DFT results

[HSEsol] MgGa2GeN4 (I-4): calculated widest gap near the Fermi level = 3.220 eV, calculated gap between filled and empty levels = 3.220 eV
[PBEsol] sodium iodide (Fm-3m): calculated widest gap near the Fermi level = 3.606 eV, calculated gap between filled and empty levels = 3.606 eV [experimental value: band gap 5.9 eV (rock salt, mostly low-temperature values)]
[HSE06] Y2O3 (R-3c), Hg substituting for Y, 1 in 12: calculated widest gap near the Fermi level = 3.433 eV, calculated gap between filled and empty levels = 0.434 eV, net spin moment of the cell = 1 μB, largest spin moment on one atom = 0.137 μB [experimental value: undoped Y2O3 (Ia-3): band gap 5.6 eV (approximate value)]
[rSCAN] ordered Ge0.75Si0.25O2 (P2): calculated widest gap near the Fermi level = 3.175 eV, calculated gap between filled and empty levels = 3.175 eV